DFT results

formula; space group; system; functional; remark; result; measured
NaRbHI; P4mm, no. 99; +2% uniaxial strain along [001]; DFT (PBE); -; "cell parameter a 4.330 angstrom; unit cell dimension c 7.606 angstrom; density 2.753 g/cm³; mean NN distance 2.691 angstrom; shortest H–neighbor distance in the first coordination shell 2.211 angstrom; distance from hydrogen to the furthest atom in its first coordination sphere 2.211 angstrom"; -
In2PN; R3m; -; PET-OMAD-S (machine-learned potential); -; mean atomic volume 20.2 Å^3/atom; -
barium zirconium titanium oxide (Ba₃ZrTi₂O₉); Pmm2, no. 25; +3.38% shear strain between [010] and [100]; DFT (PBE); doubtful: the cell may not be fully relaxed; "mean NN distance 2.126 angstrom; shortest Ti–neighbor distance in the first coordination shell 1.811 angstrom; distance from titanium to the furthest atom in its first coordination sphere 2.064 angstrom"; -
Pd₅In₃ intermetallic; Pbam, no. 55; +1% biaxial strain in the (010) plane; DFT (PBE); -; "DOS within ~0.4 eV of EF 0.353 states/eV per atom; elastic strain energy 2.082 meV per atom; average in-plane stress (tensile positive) 1.760 GPa"; -
nickel monogermanide; P6₃/mmc, no. 194; -; PET-OMat-S (machine-learned potential); -; formation energy from the elements -0.27 eV atom⁻¹; -
SnGe2SiO8; C2; -1.5% biaxial strain in the (100) plane; r2SCAN meta-GGA; -; calculated electronic band gap 3.58 eV; -
lanthanum aluminium oxide; I4/mcm, no. 140; -3% uniaxial strain along [001]; DFT (PBE); -; "cell parameter a 5.436 angstrom; unit cell dimension c 7.441 angstrom; density 6.461 g/cm³; mean NN distance 2.023 angstrom; shortest Al–neighbor distance in the first coordination shell 1.860 angstrom; distance from aluminum to the furthest atom in its first coordination sphere 1.934 angstrom"; unstrained LaAlO3 (perovskite, R-3c): density = 6.532 g/cm³ (from unit-cell volume)
ordered Sn₀.₂Si₀.₈C; R3m, no. 160; +3.6% biaxial strain in the (11-20) plane; GFN1-xTB (tight binding); -; mean atomic volume 12.3 Å^3/atom; -
GeSSe; Pc, no. 7; -; DFT-LDA; -; electron effective mass m* 0.64 m_0; -
Hg₃MgS₃Se; Pm, no. 6; -; DFT (PBE); doubtful: the gap is so narrow that the bands may be inverted; electron effective mass m* 0.04 m_0; -
SnSSe; P3m1, no. 156; P3m1 order with 40% unlike pairs; LDA (VWN); doubtful: it includes the strain energy of another functional's geometry; energy per atom referenced to the P3m1-ordered phase with 20% unlike pairs 1.468 meV per atom; -
ordered Sn₀.₂₅Ge₀.₆₂₅Si₀.₁₂₅; R3m, no. 160; -; PET-OMAD-S (machine-learned potential); -; mean atomic volume 25.2 Å^3/atom; -
Mg₂GeSiO₆; R3, no. 146; -; PBE+D3(BJ); doubtful: it includes the strain energy of another functional's geometry; formation energy from the elements -2.40 eV atom⁻¹; -
Li₂SrGa₂ intermetallic; I4/mmm, no. 139; -; DFT (PBEsol); -; calculated electronic band gap 0.00 eV; -
trigonal trimagnesium diantimonide; -; -; PW91; doubtful: the gap is so narrow that the bands may be crossed or inverted; calculated direct band gap 1.014 eV; -
KHClF; Ima2, no. 46; -; DFT (PBEsol); -; mean atomic volume 19.1 Å^3/atom; -
yttrium indium nitride (YInN₂); C2/m, no. 12; -1% uniaxial strain along [100]; DFT (PBEsol); -; "cell parameter a 17.27 angstrom; unit-cell parameter b 3.383 angstrom; unit cell dimension c 5.812 angstrom; density 7.163 g/cm³; mean NN distance 2.344 angstrom; shortest Y–neighbor distance in the first coordination shell 2.339 angstrom"; -
cesium lithium gallium chloride (Cs₂LiGaCl₆); R3̄m, no. 166; -; DFT (PBEsol); -; electron effective mass m* 0.77 m_0; -
barium zirconium titanium oxide (Ba₂ZrTiO₆); P4/mmm, no. 123; +2.4% uniaxial strain along [110]; DFT (PBE); -; "cell parameter a 4.187 angstrom; unit cell dimension c 8.179 angstrom; density 5.906 g/cm³; mean NN distance 2.204 angstrom; shortest O–neighbor distance in the first coordination shell 1.948 angstrom; distance from oxygen to the furthest atom in its first coordination sphere 2.141 angstrom"; -
WC-type niobium(III) nitride; -; -; DFT (PBEsol); -; "elastic constant C33 811.2 GPa; elastic constant C44 234.6 GPa"; -
defect chalcopyrite zinc gallium sulfide; -; -; PBE+D3; -; formation energy from the elements -0.91 eV atom⁻¹; -
zirconium(IV) oxide; P4₂/nmc, no. 137; +3% uniaxial strain along [001], other dimensions held; DFT (PBEsol); -; softest optical mode frequency at q = 0 (negative if unstable) 84.69 1/cm; -
Ti₂SnHfBa₄O₁₂; Amm2, no. 38; -; MACE-MPA-0 (machine-learned potential); -; formation energy from the elements -3.08 eV atom⁻¹; -
NbSbBr; P6̄m2, no. 187; -; DFT-LDA; -; calculated electronic band gap 0.00 eV; -
ordered InP₀.₃₇₅As₀.₆₂₅; Amm2, no. 38; Amm2 order with 54% unlike pairs; r2SCAN meta-GGA; -; "density 5.245 g/cm³; mean NN distance 2.594 angstrom; cell parameter a 4.265 angstrom; unit-cell parameter b 17.06 angstrom; unit cell dimension c 12.06 angstrom"; -
hafnium vanadium titanium nitride (HfVTiN₃); P3m1, no. 156; -; DFT (PBEsol); -; DOS within ~0.2 eV of EF 0.477 states/eV per atom; -
TiHfCN; P4/mmm; -; PET-OMAD-S (machine-learned potential); -; "isotropic shear modulus μ (Hill approximation) 176.2 GPa; VRH Young's modulus 429.1 GPa; elastic constant C11 500.4 GPa; elastic constant C12 188.7 GPa; elastic constant C13 94.57 GPa; elastic constant C33 527.7 GPa"; -
K3TeF; Pm-3m; -1.2% biaxial strain in the (001) plane; DFT (PBEsol); -; electron effective mass m* 0.27 m_0; -
ordered Ta₀.₂₅Nb₀.₇₅N; Pmm2, no. 25; -; r2SCAN meta-GGA; doubtful: it includes the strain energy of another functional's geometry; formation energy from the elements -1.06 eV atom⁻¹; -
MnNi₂Zn intermetallic; Pmmm, no. 47; -; DFT (PBEsol); -; formation energy from the elements -0.19 eV atom⁻¹; -
scandium lanthanum boride (Sc₃LaB); Pm3̄m, no. 221; -; WC; -; mean atomic volume 22.2 Å^3/atom; -
indium gallium aluminum oxide (In₂GaAlO₆); P6̄m2, no. 187; -; DFT (PBEsol); doubtful; harmonic mean of the directional hole effective masses 1.804 m_0; -